crystal	symmetry	case	theory	theoretical bandgap [eV]
TaVO$_5$	No. 12	-	HSE03	2.60
WSSe	-	2D sheet, strained -1% along both in-plane axes	hybrid DFT (HSE06)	2.32
MgIn	No. 123	+2% (110) biaxial strain, out-of-plane dimension fixed	AM05	0.00
ScGaO$_3$	No. 194	-	GW (G0W0 from PBE)	4.69
Ti$_3$MoSi$_2$C$_6$	No. 5	(001) biaxial strain, ε = -2%	DFT (LDA)	0.00
LaTaO$_2$S$_2$	No. 166	at the lattice parameters of ErTaO$_2$S$_2$	DFT (r2SCAN)	0.49
Ge$_2$In$_2$Te$_5$	No. 164	-	rVV10	0.00
NaSb$_2$NbO$_6$	No. 99	-	hybrid DFT (HSE06)	1.51
K$_4$Bi$_3$	No. 63	-	DFT-PBEsol	0.00
HfNiSi2	Pmn21	+0.75% uniaxial strain along [100]	DFT-PBE	0.00
ordered ScGa$_{0.5}$Al$_{0.5}$Se$_3$	No. 8	-	HSEsol	0.95
YIn$_3$N$_4$	No. 166	-	DFT-PBEsol	0.44
Cu$_2$LiScF$_6$	No. 225	external pressure of 6 GPa	HSE03	2.29
Ga$_3$PAs$_2$	No. 156	external pressure of 4 GPa	HSE06@PBE	1.39
Cr$_2$Nb$_2$C$_3$	No. 139	-	DFT-PBEsol	0.00
BaPbSn$_2$O$_6$	No. 25	external pressure of 4 GPa	HSE06@PBE	2.62